First-principles data

RPBE//rev-vdW-DF2 gives the reaction Si$_{2}$H$_{6}$* + Cl* → SiH$_{3}$SiH$_{2}$* + HCl* on Si-terminated NiSi$_{2}$(111) (remark: not checked against measurements) a reaction energy at infinite separation of the adsorbed species of 0.56 eV.
optB88-vdW//rev-vdW-DF2 gives SiClCH3(ads) → CH3(ads) + SiCl(ads) on Mo(110) (remark: not checked against measurements) a reaction energy at infinite separation of the adsorbed species of -0.76 eV.
HSE06-D3(BJ)//r2SCAN+rVV10 predicts that the reaction O-H* + SiHCl3 → O-SiHCl2* + HCl on a-Si$_{2}$N$_{2}$O surface with 1.7 NH$_{2}$ nm⁻², 3.4 OH nm⁻² and 3.4 NH nm⁻² (surface cell area 1.18 nm²) (remark: not checked against measurements; its edge-sharing tetrahedra may be unusually reactive; one patch of a glass that a learned potential made; the slab has a lower form) has an overall energy change of reaction from isolated reactants to isolated products of -0.67 eV.
r2SCAN+rVV10//rev-vdW-DF2 gives breakdown of CCC already adsorbed on Al-terminated RuAl(100) into C2* and adsorbed C (remark: not checked against measurements) a reaction energy at infinite separation of the adsorbed species of 0.00 eV.
rev-vdW-DF2 gives the reaction NH2NH* → NHNH* + H* on N/Ti-terminated TiN(100) (remark: not checked against measurements) a reaction energy at infinite separation of the adsorbed species of 0.51 eV.
RPBE//rev-vdW-DF2 predicts that the decomposition of adsorbed Ta(NH)F$_{5}$ to adsorbed Ta(NH)F$_{4}$ and adsorbed F on the nitrogen-terminated (10$\bar{1}$1) face of ε-TaN (remark: this method puts whole depositions too far uphill) has a reaction energy at infinite separation of the adsorbed species of -1.48 eV.
RPBE//rev-vdW-DF2 gives the reaction RhCp(CO)2* + H* → Rh(CO)2* + CpH* on Rh(211) (remark: this method puts whole depositions too far uphill; a bond is so stretched that an adsorbate may be little more than its pieces) a reaction energy at infinite separation of the adsorbed species of -0.11 eV.
optB88-vdW//rev-vdW-DF2 predicts that CCHCHO* + O* -> CCHCO* + OH* on Cu (111) (remark: not checked against measurements) has a reaction energy at infinite separation of the adsorbed species of 0.29 eV.
r2SCAN+rVV10 gives the reaction Si-O + HBr → Si-Br + H-O of one molecule with one Si-O bond in amorphous porous organosilicate (SiCOH) with a 2:3 molar ratio of methyl groups to silicon (Si$_{27}$C$_{18}$O$_{45}$H$_{54}$ structural model) (for one 1.64 Å Si–O bond selected for low transition-state energy, attacked Si coordinated by 3 O and 1 C, leaving O by 2 Si, Si–O–Si angle 133°) (remark: this method missed its lab check on reaction energies; the glass is a bond-switching model) a reaction energy ΔE referenced to the isolated molecule and the bare glass, negative if favorable of 0.10 eV.
rev-vdW-DF2//r2SCAN+rVV10 gives the reaction SiH2Cl2 → SiH2Cl* + Cl* (opening one of the surface's Si-Ge bonds) on (2×1)-reconstructed Si$_{0.5}$Ge$_{0.5}$(100) with each dimer atom capped by one Cl (surface cell area 1.22 nm²) (remark: not checked against measurements; one random arrangement of the alloy) an energy change of reaction from isolated reactants to adsorbed products of 1.15 eV.
r2SCAN+rVV10//rev-vdW-DF2 gives the fragmentation of adsorbed CH$_{3}$CH into CH$_{3}$ and CH adspecies on Si-terminated t-MoSi$_{2}$(112) (remark: not checked against measurements; the surface itself rearranges) a reaction energy at infinite separation of the adsorbed species of -0.85 eV.
optB88-vdW//r2SCAN+rVV10 gives the reaction [C4H10O3P]H* + MoCl5 → [C4H10O3P]MoCl4* + HCl at a full inhibitor layer of butylphosphonic acid (bound by BuPO3H2 + OH* → PC4H10O3* + H2O; 3.3 per nm²) on amorphous HfO$_{2}$ with 6.7 OH/nm² (surface cell area 1.19 nm²) (remark: not checked against measurements; one patch of a glass that a learned potential made; the separated products may be too high) an overall energy change of reaction from isolated reactants to isolated products of 0.43 eV.